## single Zr-for-Ru substitution in the uppermost atomic plane of Ru(10-10)
rev-vdW-DF2 results
remark: this method missed its lab check on pure metals
reaction energy ΔE for host + Zr(s) → Zr-substituted host + Ru(s): -1.87 eV
energy of the impurity at this site relative to the same kind of site 4.6 Å deep (negative means more stable here): -1.45 eV

## F_Al in NiAl(100) (Al termination, depth 2.9 Å), F does not stay on-site when relaxed
rev-vdW-DF2 results
remark: this method missed its lab check on pure metals; the clean slab may be magnetic
E_f(F_Al) vs. HF(g) − 0.5 H2(g) and solid Al: 2.43 eV

## Na_Ta in a-Ta4N, arithmetic mean over sites
PBEsol on r2SCAN geometries results
remark: not checked against measurements; a learned potential made the glass
ΔE_sub, reference: bulk Na, bulk Ta: 2.84 eV

## substitutional In at the Si site 3.4 Å below the Si/Ti-terminated TiSi(210) surface, axes b < c < a
BEEF-vdW on rescaled rev-vdW-DF2 geometries results
remark: the same calculation in rev-vdW-DF2 missed its lab check on pure metals
substitution energy of In for Si (In referenced to gas-phase InH3 minus 3/2 H2, Si to solid Si): 0.67 eV
energy of the impurity at this site relative to the same kind of site 5.0 Å deep (negative means more stable here): 0.14 eV

## Sb_Pd in a-Pd80Si20, arithmetic mean over sites
RPBE on r2SCAN geometries results
remark: not checked against measurements; a learned potential made the glass
ΔE_sub, reference: bulk Sb, bulk Pd: 0.35 eV

## Ta_Nb in a-NbN, arithmetic mean over sites
RPBE on r2SCAN geometries results
remark: not checked against measurements; a learned potential made the glass
ΔE_sub, reference: bulk Ta, bulk Nb: 0.10 eV

## substitutional Zr at the Ta site 1.2 Å below the Si-terminated TaSi2(10-12) surface
r2SCAN+rVV10 on rescaled rev-vdW-DF2 geometries results
remark: the same calculation in rev-vdW-DF2 missed its lab check on pure metals
reaction energy ΔE for host + Zr(s) → Zr-substituted host + Ta(s): -0.56 eV
energy of the impurity at this site relative to the same kind of site 4.2 Å deep (negative means more stable here): -0.57 eV

## Zn_Si defect in the topmost plane of the Si-terminated (021) surface of ZrSi2, axes c < a < b
RPBE on rescaled rev-vdW-DF2 geometries results
remark: the same calculation in rev-vdW-DF2 missed its lab check on pure metals; metastable, as the impurity lies lower away from the site
reaction energy ΔE for host + Zn(s) → Zn-substituted host + Si(s): 0.48 eV
energy of the impurity at this site relative to the same kind of site 5.6 Å deep (negative means more stable here): -0.25 eV

## Pd_Al in Al3Ti(110) (Al termination, depth 5.4 Å)
BEEF-vdW on rescaled rev-vdW-DF2 geometries results
remark: the same calculation in rev-vdW-DF2 missed its lab check on pure metals
reaction energy ΔE for host + Pd(s) → Pd-substituted host + Al(s): -0.08 eV

## Bi_Ru in a-Ru70Ta30, arithmetic mean over sites
RPBE on r2SCAN geometries results
remark: not checked against measurements; a learned potential made the glass
ΔE_sub, reference: bulk Bi, bulk Ru: 2.00 eV

## Zn on Pd's site in amorphous Pd80Si20, mean over sites
r2SCAN results
remark: not checked against measurements; a learned potential made the glass
ΔE_sub, reference: bulk Zn, bulk Pd: -0.15 eV

## substitutional Zr at the Si site 5.4 Å below the Sc-terminated ScSi(010) surface, axes c < a < b
r2SCAN+rVV10 on rescaled rev-vdW-DF2 geometries results
remark: the same calculation in rev-vdW-DF2 missed its lab check on pure metals; run without spin, though it may be magnetic
reaction energy ΔE for host + Zr(s) → Zr-substituted host + Si(s): 3.96 eV

## substitutional Mn at a site 5.4 Å below the Cu(100) surface
rev-vdW-DF2 results
remark: this method missed its lab check on pure metals
E_sub (vs. free Mn atom and solid Cu): -3.45 eV

## Nb_Si in NbSi2(10-12) (Si termination, depth 1.9 Å)
r2SCAN+rVV10 on rescaled rev-vdW-DF2 geometries results
remark: the same calculation in rev-vdW-DF2 missed its lab check on pure metals
reaction energy ΔE for host + Nb(s) → Nb-substituted host + Si(s): 1.61 eV
energy of the impurity at this site relative to the same kind of site 4.1 Å deep (negative means more stable here): -0.26 eV

## substitutional Zr at the Ir site 3.5 Å below the Si-terminated IrSi(011) surface, b < a < c setting
RPBE on rescaled rev-vdW-DF2 geometries results
remark: the same calculation in rev-vdW-DF2 missed its lab check on pure metals; a whole plane shifted sideways, so it may depend on the slab's size
reaction energy ΔE for host + Zr(s) → Zr-substituted host + Ir(s): 0.18 eV

## Mg_Nb in a-Ni60Nb40, arithmetic mean over sites
PBEsol on r2SCAN geometries results
remark: not checked against measurements; a learned potential made the glass; only 2 sites gave a value
ΔE_sub, reference: bulk Mg, bulk Nb: 0.41 eV